First-principles data

Q: What does r2SCAN give for a (100)-oriented surface of HgBeS2 [Pna2_1, #33] (t_film = 9.6 Å)?
A: The calculated direct band gap is 2.173 eV.

Task: estimate the PBEsol result for the (010) surface of Sc6Zn5Sn [Cmmm] (7.1 Å film).
Answer: DOS within ~0.2 eV of EF 0.992 states/eV per atom

Q: What does r2SCAN give for W substituting for Ti in L12 TiPt3 [Pm-3m] (1 in 8)?
A: The unit-cell parameter a is 3.925 Å, the average of the 12 shortest interatomic distances from the doping site is 2.766 Å and the relative change in volume per atom is 0.277 %.

Q: What does r2SCAN+D4 give for the (100) surface of BaMgO2 [P4/nmm] (11.8 Å film)?
A: The ionization potential is 4.18 eV.

Q: What does r2SCAN+D3(BJ)-ATM give for a (100)-oriented surface of Nb2BaO6 [Pbam, #55] (t_film = 12.1 Å)?
A: The EA is 3.43 eV.

Q: What does LDA give for the Pb(Sc) defect in orthorhombic perovskite AlScO3 (sublattice concentration 1/8)?
A: The net spin magnetisation per cell is 0.963 μB and the largest atomic spin magnetic moment is 0.264 μB.

Q: What does MS1 give for a (11-20)-oriented surface of Au6SrGe [R-3m, #166] (t_film = 10.3 Å)?
A: The work function is 4.73 eV.

Q: What does r2SCAN give for the Al(Ge) defect (site 1 of 9) in Ge9Si5 [Imm2, #44] (sublattice concentration 1/18) (remark: doubtful: it includes the strain energy of another functional's geometry)?
A: The ΔE_sub is 0.59 eV.

Task: estimate the PBEsol result for La4Ba3O9 [R3, #146] (remark: doubtful).
Answer: hole conductivity effective mass (directional harmonic mean) 2.199 m_e

Task: estimate the r2SCAN+D3(BJ)-ATM result for a (010)-oriented surface of PtZrGe [Pnma, #62] (t_film = 7.9 Å).
Answer: calculated VBM–CBM gap 0.00 eV

Q: What does r2SCAN+SOC give for the neutral Ca(Zn) defect in Zn2CaSrSi2 [P-3m1, #164] (periodic cell with 24 atoms) (remark: doubtful: the average over energy may be far from the value at the Fermi level itself, and can even change the other way)?
A: The DOS within ~0.4 eV of EF is 0.273 states/eV per atom.

Q: What does PET-OMAD-S (machine-learned potential) give for Al substituting for Ga in Nb2GaC MAX phase [P63/mmc] (1 in 8)?
A: The ΔE_sub is 0.16 eV.

Task: estimate the HSE06 result for the neutral V(Sn) defect (site 2 of 2) in SnGe2Si2 [Imm2, #44] (periodic cell with 30 atoms).
Answer: calculated energy separation between the highest filled and lowest empty states 0.000 eV

Q: What does HSE06 give for a (100)-oriented surface of BiLaO2Te [I4mm, #107] (t_film = 6.1 Å)?
A: The ionization potential is 4.76 eV.

Q: What does r2SCAN-L give for the neutral V(Pd) defect (next to 4 Nb and 8 Pd) in Pd5Nb4 [I4/mmm, #139] (Pd-rich environment, 27 atoms per supercell) (remark: doubtful: it includes the strain energy of another functional's geometry)?
A: The energy of formation is 1.82 eV.

Q: What does HSE06 give for a (11-20)-oriented surface of Sc2AsS [R-3m, #166] (t_film = 7.5 Å)?
A: The DOS within ~0.2 eV of EF is 0.438 states/eV per atom.

Q: What does BEEF-vdW give for Hf4C2AsS [P-6m2, #187]?
A: The DOS within ~0.2 eV of EF is 0.347 states/eV per atom.

Q: What does HSE06 give for the neutral V(S) defect (site 2 of 4) in Zn6S4SeTe [Cm, #8] (relative to the pure elements, supercell of 36 atoms) (remark: doubtful: it includes the strain energy of another functional's geometry)?
A: The energy of formation is 4.04 eV.

Task: estimate the MACE-MPA-0 (machine-learned potential) result for Cu3Sr2O5 [Immm, #71].
Answer: volume 12.7 A^3/atom

Task: estimate the vdW-DF2 result for the Co(Ni) defect (next to 4 Fe and 8 Ni) in Ni5Pt4Fe4 [P-1, #2] (sublattice concentration 1/10).
Answer: DOS within ~0.4 eV of EF 0.989 states/eV per atom, spin polarisation of the electronic states near the Fermi level -41.66 %, net spin magnetisation per cell 31.87 μB and largest atomic spin magnetic moment 2.758 μB

Task: estimate the r2SCAN+SOC result for the Al(Ga) defect in Ga2Ni3La2 [P2_1/m, #11] (sublattice concentration 1/8).
Answer: DOS within ~0.4 eV of EF 0.652 states/eV per atom

Q: What does r2SCAN+D3(BJ) give for In5Ga3Te4Se4 [Cm]?
A: The avg. interlayer spacing is 5.064 Å.

Task: estimate the HSEsol result for a (101)-oriented surface of Ni4LaSi2 [I4/mcm, #140] (t_film = 12.8 Å) (remark: doubtful: it includes the strain energy of another functional's geometry).
Answer: γ_surf 1.78 J m-2

Q: What does r2SCAN give for AgZn2Ga [P4/mmm] (remark: doubtful: the k-mesh, or the interpolation on it, may be too coarse)?
A: The DOS within ~0.4 eV of EF is 0.262 states/eV per atom.

Task: estimate the HSE06 result for the neutral V(C) defect (site 1 of 2) in Hf8C3N3S2 [P-3m1, #164] (periodic cell with 48 atoms).
Answer: DOS within ~0.4 eV of EF 0.216 states/eV per atom

Q: What does PBEsol give for Ti2Pt3 [Cmcm]?
A: The E_form is -0.94 eV per atom.

Q: What does PBEsol give for a (10-10)-oriented surface of Fr2HCl [R-3m, #166] (t_film = 8.2 Å)?
A: The γ_surf is 0.20 J m-2.

Task: estimate the MACE-MPA-0 (machine-learned potential) result for a (100)-oriented surface of Zn3Pt [I4/mmm, #139] (t_film = 7.5 Å).
Answer: γ_surf 1.18 J m-2

Q: What does rev-vdW-DF2 give for SnTl2F2Br4 [C2/m, #12]?
A: The volume is 27.7 A^3/atom.

Q: What does r2SCAN give for a (11-20)-oriented surface of Ni2PdCo3 [P3m1, #156] (t_film = 7.6 Å)?
A: The γ_surf is 2.05 J m-2.

Q: What does r2SCAN give for Mn substituting for Ti (site 1 of 4) in HfTiC2 [R3m] (8.33% Mn)?
A: The unit-cell parameter a is 3.180 Å, the c lattice constant is 61.87 Å, the average of the 6 shortest interatomic distances from the doping site is 2.188 Å and the relative change in volume per atom is -0.419 %.

Q: What does HSE06 give for the Se(Al) defect in monoclinic NbAlO4 (sublattice concentration 1/6)?
A: The calculated energy separation between the highest filled and lowest empty states is 2.222 eV, the net spin magnetisation per cell is 1 μB and the largest atomic spin magnetic moment is 0.222 μB.